Calculated properties

At the Boltzmann equation in r2SCAN, with Sr's mass set to 40 level, SrSc2S4 in Pnma (temperature: 300, mass of: Sr, mass: 40.0) shows an off-diagonal share of the phonon thermal conductivity at 300 K from r2SCAN Boltzmann transport with one atomic species assigned a different mass of 8 %, a four-phonon scattering fraction for heat-carrying modes at 300 K from the Boltzmann transport equation with r2SCAN and an altered atomic mass for one element of 7 % and a mean free path above which phonons carry half of the heat at 300 K (Boltzmann transport equation, r²SCAN, altered mass for one element) of 17.7 nm.

According to r2SCAN+rVV10, CsTl3I4 in Cmmm has a calculated minimum vertical gap between the valence and conduction bands of 2.74 eV.

At the Boltzmann equation in PET-OMAD, on a structure that the potential relaxed and DFT didn't level, PbSc2S4 in Pnma (temperature: 300) shows a κ_C/(κ_P + κ_C) at 300 K (phonon BTE, ML potential) of 33 %, a fraction of the scattering of heat-carrying phonons arising from four-phonon (4ph) processes at 300 K in a Boltzmann transport calculation with a machine learning interatomic potential (MLIP) of 17 % and a κ-weighted median phonon MFP (MLIP, BTE, 300 K) of 2.3 nm.

At the r2SCAN level, TaO (tantalum monoxide) in Fm-3m shows a net magnetization of 0.00 μ_B/atom.

According to r2SCAN+rVV10, ordered Hg0.25Zn0.75O in C2 has a formation energy of -1.32 eV atom⁻¹.

At the r2SCAN level, KNa2Cu3As2 in R-3m shows a formation energy of -0.41 eV atom⁻¹.

At the r2SCAN level, Ba2LaNi in P-3m1 shows a mean atomic volume of 43.3 A^3/atom.

According to HSE06, AsOBr in C2 has a calculated minimum vertical gap between the valence and conduction bands of 3.67 eV.

At the r2SCAN level, CaMg4Pd in Cmcm shows an E_compound − E_competing phases of 32 meV atom⁻¹ and a N(E_F) of 0.50 per eV per atom.

At the PBE level, LiSrAuBiAs in P4/nmm shows a density of 7.64 g/cm^3, an E_compound − E_competing phases of 33 meV atom⁻¹, a cohesive energy of 3.03 eV atom⁻¹ and a N(E_F) of 0.17 per eV per atom.

At the r2SCAN+rVV10 level, Tl3HgBr5 in I4/mcm shows a density of 7.08 g/cm^3, an E_compound − E_competing phases of 26 meV atom⁻¹ and a cohesive energy of 2.50 eV atom⁻¹.

At the r2SCAN, of the electrons alone, at long wavelengths level, BiTeCl in Pnma shows a double refraction of 1.132 and an optical refractive index of 3.192.